tetragonal La2Rh4InSb3 in P-4m2, No. 115 was studied in r2SCAN, where its minimum rhodium–antimony bond distance d_min equals 2.57 Å, its minimum rhodium–indium bond distance d_min equals 2.66 Å and its minimum lanthanum–antimony bond distance d_min equals 3.42 Å.